crystal; system; method; remark; ground-state QTAIM charge of N [e]; q_Bader(N) with the core hole (hole charge included) [e]; number of electrons gained by the adsorbate on core-hole formation from Bader analysis, which overestimates the charge transfer; max–min spread in initial-state N 1s chemical shifts among like atoms [eV]
dimerized Ge(100) (2×1) with a monolayer of H, one on each dimer atom; "N atom (in C9H17N2Zr; bonded to 2 C and Zr; one of 2 alike) of the adsorbed product of the step Ge-H* + ZrCp(NMe2)3 → Ge-Zr(C5H5)(NMe2)2* + HNMe2, coverage 0.78 per nm²"; r²SCAN on r²SCAN+rVV10 geometries; the product may have lower forms; -1.28; -1.21; 0.21; 0.26